Task: estimate the PBEsol on rescaled r2SCAN geometries result for a free-standing (001) nanofilm (thickness 1.17 nm) of molybdenum disilicide (I4/mmm) (9 atomic layers, both faces Si-terminated and cut 1.29 Å above the next Mo layer, with 9.7 N atoms/nm² adsorbed in an ordered layer on the top face) (remark: not checked against measurements).
Answer: nitrogen adsorption energy ΔE_ads per adatom (referenced to ½ N₂, negative if favorable, without zero-point correction) -0.66 eV

Task: estimate the PBEsol on rescaled r2SCAN geometries result for a free-standing 0.65 nm thick (11-20) film of MoP (P-6m2) (4 atomic layers, with 5.6 N atoms/nm² adsorbed in an ordered layer on the top face) (remark: not checked against measurements).
Answer: nitrogen adsorption energy ΔE_ads per adatom (referenced to ½ N₂, negative if favorable, without zero-point correction) -0.55 eV

Q: What does DFT (PBEsol) give for a free-standing (0001) nanofilm (thickness 1.19 nm) of cobalt (P6₃/mmc) (6 atomic layers, with 9.6 N atoms/nm² adsorbed in an ordered layer on the top face) (remark: not checked against measurements)?
A: The nitrogen adsorption energy ΔE_ads per adatom (referenced to ½ N₂, negative if favorable, without zero-point correction) is -0.33 eV.